Calculated properties

PBEsol on HSE06 geometries predicts that a La–Li defect pair (La_Hf–Li_i) in monoclinic HfO2 in P21/c (charge +1, spin 1/2, about C1 symmetry, nucleus: Hf with 7 O at 2.01 to 2.21 Å, 2.21 Å from the atom with the most spin) (remark: the isotropic part lacks core polarization) has an isotropic ¹⁷⁷Hf hyperfine coupling a of -8.76 MHz and an axial ¹⁷⁷Hf hyperfine coupling b (A∥ = a + 2b) of -0.27 MHz.